Simulation summary

| compound | space group | system | functional | result |
|---|---|---|---|---|
| cubic Cd3ZnS4 | P-43m | temperature: 300, mass of: Cd, mass: 65.4 | Boltzmann equation in PET-MAD, on a structure that the potential relaxed and DFT didn't, with Cd's mass set to 65.4 | average lattice thermal conductivity at 300 K from the Boltzmann transport equation (machine-learned potential, mass of one element changed) 13.67 W m⁻¹ K⁻¹; phonon thermal conductivity κph in the best heat-conducting direction at 300 K with the mass of one atomic species altered (Boltzmann transport, machine learning interatomic potential) 13.67 W m⁻¹ K⁻¹; lattice thermal conductivity along the least conductive direction at 300 K (BTE, machine-learned potential, atomic mass of one element changed) 13.67 W m⁻¹ K⁻¹; ratio of κph along the most conductive direction to that along the least conductive at 300 K with one element assigned a different mass (Boltzmann transport, ML force field) 1.00; average isotopically pure lattice thermal conductivity at 300 K (BTE, machine-learning potential, atomic mass of one element changed) 14.14 W m⁻¹ K⁻¹; MLIP-BTE average phonon linewidth normalized by frequency at 300 K with mass substitution on one element 1.82 % |
| tetragonal MgHg2CdTe4 | I-42m | temperature: 300, mass of: Hg, mass: 112.4 | Boltzmann equation in PET-MAD, on a structure that the potential relaxed and DFT didn't, with Hg's mass set to 112.4 | average lattice thermal conductivity at 300 K from the Boltzmann transport equation (machine-learned potential, mass of one element changed) 1.82 W m⁻¹ K⁻¹; average isotopically pure lattice thermal conductivity at 300 K (BTE, machine-learning potential, atomic mass of one element changed) 1.84 W m⁻¹ K⁻¹; MLIP-BTE average phonon linewidth normalized by frequency at 300 K with mass substitution on one element 3.54 %; proportion of lattice thermal conductivity due to intermode tunnelling at 300 K (Boltzmann transport, ML interatomic potential, modified mass for one element) 4.89 %; Γ_4ph/Γ_total of heat-carrying modes (300 K, MLIP-based BTE, modified mass for one element) 30.6 %; κ-weighted median phonon MFP at 300 K with mass substitution on one element (Boltzmann transport, ML force field) 103.4 nm |
| LiMnVO4 | Cmcm | temperature: 300, mass of: Li, mass: 63.5 | Boltzmann equation in PET-OMat, on a structure that the potential relaxed and DFT didn't, with Li's mass set to 63.5 | average lattice thermal conductivity at 300 K from the Boltzmann transport equation (machine-learned potential, mass of one element changed) 2.78 W m⁻¹ K⁻¹; phonon thermal conductivity κph in the best heat-conducting direction at 300 K with the mass of one atomic species altered (Boltzmann transport, machine learning interatomic potential) 3.24 W m⁻¹ K⁻¹; lattice thermal conductivity along the least conductive direction at 300 K (BTE, machine-learned potential, atomic mass of one element changed) 2.08 W m⁻¹ K⁻¹; ratio of κph along the most conductive direction to that along the least conductive at 300 K with one element assigned a different mass (Boltzmann transport, ML force field) 1.56; average isotopically pure lattice thermal conductivity at 300 K (BTE, machine-learning potential, atomic mass of one element changed) 2.82 W m⁻¹ K⁻¹; MLIP-BTE average phonon linewidth normalized by frequency at 300 K with mass substitution on one element 5.34 % |
| monoclinic YSnSbO6 | P2_1/c | temperature: 300, mass of: Sn, mass: 47.9 | Boltzmann equation in PET-MAD, on a structure that the potential relaxed and DFT didn't, with Sn's mass set to 47.9 | average lattice thermal conductivity at 300 K from the Boltzmann transport equation (machine-learned potential, mass of one element changed) 6.06 W m⁻¹ K⁻¹; phonon thermal conductivity κph in the best heat-conducting direction at 300 K with the mass of one atomic species altered (Boltzmann transport, machine learning interatomic potential) 6.39 W m⁻¹ K⁻¹; lattice thermal conductivity along the least conductive direction at 300 K (BTE, machine-learned potential, atomic mass of one element changed) 5.71 W m⁻¹ K⁻¹; ratio of κph along the most conductive direction to that along the least conductive at 300 K with one element assigned a different mass (Boltzmann transport, ML force field) 1.12; average isotopically pure lattice thermal conductivity at 300 K (BTE, machine-learning potential, atomic mass of one element changed) 6.08 W m⁻¹ K⁻¹; MLIP-BTE average phonon linewidth normalized by frequency at 300 K with mass substitution on one element 1.21 % |
| zircon-type ScVO4 | I41/amd | temperature: 300, grain: 20, mass of: Sc, mass: 88.9 | Boltzmann equation in PET-MAD, on a structure that the potential relaxed and DFT didn't, with Sc's mass set to 88.9 | average lattice thermal conductivity at 300 K from the Boltzmann transport equation (machine-learned potential, mass of one element changed) 3.36 W m⁻¹ K⁻¹; phonon thermal conductivity κph in the best heat-conducting direction at 300 K with the mass of one atomic species altered (Boltzmann transport, machine learning interatomic potential) 3.76 W m⁻¹ K⁻¹; lattice thermal conductivity along the least conductive direction at 300 K (BTE, machine-learned potential, atomic mass of one element changed) 3.17 W m⁻¹ K⁻¹; ratio of κph along the most conductive direction to that along the least conductive at 300 K with one element assigned a different mass (Boltzmann transport, ML force field) 1.19; average isotopically pure lattice thermal conductivity at 300 K (BTE, machine-learning potential, atomic mass of one element changed) 3.37 W m⁻¹ K⁻¹; MLIP-BTE average phonon linewidth normalized by frequency at 300 K with mass substitution on one element 4.05 % |
| rhombohedral La6WO12 | R-3 | temperature: 300, mass of: W, mass: 92.9 | Boltzmann equation in PET-MAD, on a structure that the potential relaxed and DFT didn't, with W's mass set to 92.9 | average lattice thermal conductivity at 300 K from the Boltzmann transport equation (machine-learned potential, mass of one element changed) 2.71 W m⁻¹ K⁻¹; phonon thermal conductivity κph in the best heat-conducting direction at 300 K with the mass of one atomic species altered (Boltzmann transport, machine learning interatomic potential) 3.14 W m⁻¹ K⁻¹; lattice thermal conductivity along the least conductive direction at 300 K (BTE, machine-learned potential, atomic mass of one element changed) 2.50 W m⁻¹ K⁻¹; ratio of κph along the most conductive direction to that along the least conductive at 300 K with one element assigned a different mass (Boltzmann transport, ML force field) 1.25; average isotopically pure lattice thermal conductivity at 300 K (BTE, machine-learning potential, atomic mass of one element changed) 2.71 W m⁻¹ K⁻¹; MLIP-BTE average phonon linewidth normalized by frequency at 300 K with mass substitution on one element 3.40 % |